DFT results

Zr<sub>3</sub>Si<sub>2</sub>O<sub>10</sub> [C2/m] by MACE-MPA-0 (machine-learned potential) => lowest zone-centre optic mode frequency (negative when imaginary) 51.31 cm⁻¹
NbSn<sub>2</sub>Te<sub>6</sub> (niobium tin telluride) [C2/m] by SCAN (remark: doubtful: it includes the strain energy of another functional's geometry) => formation enthalpy -0.16 eV/atom
BiTeI, 2D sheet, ε<sub>biax</sub> = +1% in plane by DFT (r2SCAN) => computed smallest direct gap 2.117 eV
HfTi2VO8 [P-4m2], +2.4% biaxial strain in the (001) plane by DFT (PBEsol) => net magnetic moment μ 0.07 Bohr magnetons per atom
Tl<sub>2</sub>InI<sub>3</sub> (thallium indium iodide) [Cmmm], under 4.5 GPa by DFT (PBEsol) => unit-cell edge length a 5.572 angstrom, unit cell dimension b 16.73 angstrom, length of lattice vector c 3.940 angstrom, density 8.179 g/cm^3, average nearest-neighbour interatomic distance 3.407 angstrom, minimum distance from I to its nearest neighbors 3.402 angstrom
TaCrN<sub>2</sub> (tantalum chromium nitride) [P-6] by SevenNet-0 (machine-learned potential) => lowest zone-centre optic mode frequency (negative when imaginary) 59.98 cm⁻¹
ferroelectric orthorhombic ZrO<sub>2</sub>, -1.2% axial strain in the [100] direction by DFT (LDA) => strain energy 1.709 meV atom⁻¹, uniaxial normal stress (compression negative) -3.882 GPa
AgGaSeS [I212121] by LAK => hole conductivity effective mass (directional harmonic mean) 0.549 mₑ
NbW<sub>3</sub>Te<sub>8</sub> (niobium tungsten telluride) [Pm] by DFT (LDA) => mean density of states in a window of roughly ±0.4 eV centred on E<sub>F</sub> 0.357 states/eV per atom
ordered Ga<sub>0.5</sub>Al<sub>0.5</sub>N [P3m1] by HSE06@PBE => computed band gap E<sub>g</sub> 3.54 eV
Ga2BiSb3Te9, sheet by revTPSS (remark: doubtful) => ionization energy 5.03 eV
ordered In<sub>0.4</sub>Ga<sub>0.6</sub>P [R3m] by PET-MAD-S 1.6 (machine-learned potential) => formation enthalpy -0.43 eV/atom